IrPd₃B₂ [Pm, no. 6] by r²SCAN → nearest neighbours (Ir–B) 2.03 Å, nearest neighbours (Pd–B) 2.12 Å
Sr₂InSn₄ [P2₁/m, no. 11] by r²SCAN → bulk modulus 36 GPa
Ba₂LaPtO₆ [Fm3̄m, no. 225] by r²SCAN → absorption of a small sphere in water (400 to 700 nm) 2.1 μm²/μm³, absorption of a small sphere in water (700 to 1350 nm) 3.6 μm²/μm³
BaCu₃Rh₄O₁₂ [Im3̄, no. 204] by r²SCAN+U → states at the Fermi level 0.33 per eV per atom